CH3OH adsorbed on (211)-oriented rhodium after prior adsorption of 1.7 C₅H₅ groups per nm², cell cross-section 1.78 nm^2
functional: optB88-vdW//rev-vdW-DF2
remark: the same calculation in rev-vdW-DF2 missed its lab check on clean surfaces; the search may have missed a lower arrangement of the layer; the clean surface's cell may differ in width
change in adsorption energy relative to the clean surface (positive = weaker binding): 0.09 eV

CH3OH on chd-precovered Ru(0001) (1.9 chd/nm²), 1.59 nm² cell, chd: 1,3-cyclohexadiene
functional: optB88-vdW//rev-vdW-DF2
remark: the same calculation in rev-vdW-DF2 missed its lab check on clean surfaces; the clean surface's cell may differ in width
change in adsorption energy relative to the clean surface (positive = weaker binding): 0.04 eV